Simulation summary

[MACE-MPA-0 (machine-learned potential)] In5AlP3Sb3 in Amm2: bulk elastic modulus = 52 GPa
[PET-MAD-S 1.6 (machine-learned potential)] Ba2CuP2 in Cmc21: bulk elastic modulus = 44 GPa
[r²SCAN] Ni4BSi in P4/mmm: bulk elastic modulus = 212 GPa
[SevenNet-0 (machine-learned potential)] Ag7Pt in C2/m: bulk elastic modulus = 104 GPa